Within r2SCAN+rVV10, wurtzite-type AlN containing O at 6.25% of anion sites and charge-balancing cation vacancies at 2.08% of cation sites ((0001)-oriented film, +3% biaxial strain, Al₄₇N₄₅O₃ supercell) is found to have a ρ of 3.127 g/cc, an effective polar phonon frequency for E ⊥ c of 631 cm^-1 and an effective polar phonon frequency (∥ c) of 549 cm^-1.
Within rev-vdW-DF2, solid Al2(NEt2)2H4 (P21/c molecular crystal with 2 formula units in the primitive unit cell) is found to have a mass density of 1.030 g/cc, a lattice parameter (unique axis) of 12.836 angstrom and a lowest optical phonon frequency at Γ of 18 cm^-1.
Within r2SCAN+rVV10, polar orthorhombic (Pca21) HfO2 ((001) film at -1% biaxial strain) is found to have a ρ of 10.706 g/cc and an effective polar vibrational mode frequency of 322 cm^-1.
(Y, Ta) co-doped monoclinic ZrO₂ (P21/c) with 6.25% Y and 6.25% Ta on the cation sites (ε_xx = ε_yy = +2% referred to the polar phase's (001) plane, this phase's own lowest-energy orientation, one SQS realization, Zr₂₈Y₂Ta₂O₆₄) was studied in r2SCAN+rVV10, where its ρ equals 6.039 g/cc and its effective polar vibrational mode frequency equals 343 cm^-1.
Within r2SCAN+rVV10, tetragonal (P42/nmc) ZrO2 with Ce on 12.5% of the cation sites (clamped to the polar phase's (001) plane at 0% biaxial strain, in its own lowest orientation, one quasi-random Zr28Ce4O64 cell) is found to have a ρ of 6.185 g/cc and an effective polar vibrational mode frequency of 202 cm^-1.
tetragonal (P42/nmc) Hf0.5Zr0.5O2 with Sc on 12.5% of the cation sites and Nb on 12.5% of the cation sites (stress-free, one quasi-random Hf12Zr12Sc4Nb4O64 cell) was studied in r2SCAN+rVV10, where its ρ equals 7.551 g/cc and its effective polar vibrational mode frequency equals 199 cm^-1.
Ge-substituted wurtzite ZnO (cation-site fraction 4.17%) with compensating cation vacancies (cation-site fraction 4.17%) (stress-free, Zn₄₄Ge₂O₄₈ SQS supercell, one configuration) was studied in r2SCAN+rVV10, where its ρ equals 5.614 g/cc, its effective polar phonon frequency for E ⊥ c equals 388 cm^-1 and its effective polar phonon frequency (∥ c) equals 349 cm^-1.
Pca2₁ ZrO₂ with 12.5% Sb on cation sites, compensated by vacancies on 3.12% of O sites (stress-free, Zr₂₈Sb₄O₆₂ SQS supercell, one configuration) was studied in r2SCAN+rVV10, where its ρ equals 6.023 g/cc and its effective polar vibrational mode frequency equals 265 cm^-1.
monoclinic ZrO₂ (P21/c) in which strontium takes 6.25% of the metal sites by successively filling neighboring metal planes normal to the polar phase's c axis and is compensated by vacancies at 3.12% of the oxygen positions (σ = 0, Zr₃₀Sr₂O₆₂ supercell) was studied in r2SCAN+rVV10, where its ρ equals 5.715 g/cc and its effective polar vibrational mode frequency equals 339 cm^-1.
Within r2SCAN+rVV10, HfO₂:(La,Nb) in the polar Pca2₁ phase, on 6.25% and 6.25% of cation sites respectively ((001) film, -2% epitaxial strain, one Hf₂₈La₂Nb₂O₆₄ SQS supercell) is found to have a ρ of 10.230 g/cc and an effective polar vibrational mode frequency of 311 cm^-1.
m-phase Hf₀.₅Zr₀.₅O₂ (P21/c) with a cerium content of 6.25% of all cations (ε_xx = ε_yy = -2% referred to the polar phase's (001) plane, this phase's own lowest-energy orientation, one SQS realization, Hf₁₅Zr₁₅Ce₂O₆₄) was studied in r2SCAN+rVV10, where its ρ equals 8.134 g/cc and its effective polar vibrational mode frequency equals 357 cm^-1.
Al lattice sites left vacant at random in tetragonal Al₃Nb (I4/mmm) (tetragonal D022, Al-site defect fraction 8%, equivalent to 6.2 in every 100 lattice sites) was studied in DFT-PBEsol, where its mass density equals 4.48 g/cc and its volume change relative to the perfect crystal with the same number of lattice sites (uncertainty at least 0.5 percentage points) equals -1.2 %.
Within rev-vdW-DF2, Mo(C₆H₆)(CO)₃(cr) (P21/m molecular crystal with 2 formula units in the primitive unit cell) is found to have a mass density of 1.958 g/cc, a lattice parameter (unique axis) of 10.974 angstrom and a lowest optical phonon frequency at Γ of 26 cm^-1.
Within r2SCAN+rVV10, the tetragonal (P42/nmc) phase of Hf₀.₅Zr₀.₅O₂ doped with Ca on 3.12% of cation sites, with 1.56% of the O sites vacant for charge compensation (ε_xx = ε_yy = 0% referred to the polar phase's (111) plane, this phase's own lowest-energy orientation, one SQS realization, Zr₁₆Hf₁₅CaO₆₃) is found to have a ρ of 8.066 g/cc and an effective polar vibrational mode frequency of 181 cm^-1.
Within r2SCAN+rVV10, tetragonal (P42/nmc) HfO2 with Sn on 3.12% of the cation sites (stress-free, one quasi-random Hf31SnO64 cell) is found to have a ρ of 10.490 g/cc and an effective polar vibrational mode frequency of 137 cm^-1.
Gd-substituted wurtzite GaN (16.7% cation-site substitution) ((0001) film, +3% epitaxial strain, one Ga₄₀Gd₈N₄₈ SQS supercell) was studied in r2SCAN+rVV10, where its ρ equals 6.379 g/cc, its effective polar phonon frequency for E ⊥ c equals 472 cm^-1 and its effective polar phonon frequency (∥ c) equals 428 cm^-1.